Calculations on YAlN$_{2}$ [Pna2$_{1}$] with DFT-HSE06 yield a calculated energy band gap of 3.53 eV.